Calculated properties

Task: estimate the r2SCAN with semicore states result for an In atom (bonded to 6 O at 2.14 to 2.28 Å) in a-InGaZnO (In:Ga:Zn = 3:1:1) (defect-free, quenched sample 2) (remark: such values missed their lab check, which had only other elements; a learned potential made the glass).
Answer: ¹¹⁵In nuclear quadrupole coupling constant (C_Q) -194 MHz